Computed values

Compound  Symmetry  Case  Functional  Result
tetragonal BaSe2S  P-421m  -3% uniaxial strain along [100]  PBEsol+D3  energy relative to the unstrained cell 2.648 meV/atom; uniaxial stress, positive in tension -1.039 GPa
monoclinic Rb2TlInO4 (rubidium thallium indium oxide)  P2/m  -1% biaxial strain in the (010) plane  MACE-MPA-0 (machine-learned potential)  energy relative to the unstrained cell 1.273 meV/atom; mean in-plane stress, positive in tension -1.232 GPa
tetragonal bismuth oxytelluride  I4/mmm  +1.6% biaxial strain in the (110) plane, other dimensions held  r2SCAN meta-GGA  energy relative to the unstrained cell 5.686 meV/atom; mean in-plane stress, positive in tension 2.675 GPa
orthorhombic AcBr2I  Cmcm  +1% uniaxial strain along [010]  DFT (PBEsol)  energy relative to the unstrained cell 0.276 meV/atom; uniaxial stress, positive in tension 0.256 GPa
tetragonal Cs2SnCl2I2  I4/mmm  -0.8% biaxial strain in the (100) plane  DFT (PBEsol)  energy relative to the unstrained cell 0.678 meV/atom; mean in-plane stress, positive in tension -0.298 GPa
rutile lead dioxide  -  +0.5% biaxial strain in the (110) plane  r2SCAN meta-GGA  energy relative to the unstrained cell 0.834 meV/atom; mean in-plane stress, positive in tension 1.875 GPa
2H-ScCuO2  -  -2% uniaxial strain along [0001]  PET-OMat-S+D3(BJ) (machine-learned potential)  energy relative to the unstrained cell 5.064 meV/atom; uniaxial stress, positive in tension -6.377 GPa
monoclinic KMgCuS2 (potassium magnesium copper sulfide)  P2/c  +3% shear strain between [001] and [010]  DFT (PBEsol)  energy relative to the unstrained cell 1.037 meV/atom; shear stress 0.482 GPa